r2SCAN predicts that GdScS<sub>3</sub> (Pnma, orthorhombic) has a free path beyond which half of the heat is carried at 300 K by the Boltzmann equation in r2SCAN of 19.8 nm and a share of the heat-carrying phonons' scattering that is by four-phonon collisions at 300 K by the Boltzmann equation in r2SCAN of 15.0 %. r2SCAN predicts that Dy<sub>3</sub>CrO<sub>6</sub> (R-3, rhombohedral) has a free path beyond which half of the heat is carried at 300 K by the Boltzmann equation in r2SCAN of 160.3 nm and a share of the heat-carrying phonons' scattering that is by four-phonon collisions at 300 K by the Boltzmann equation in r2SCAN of 2.1 %.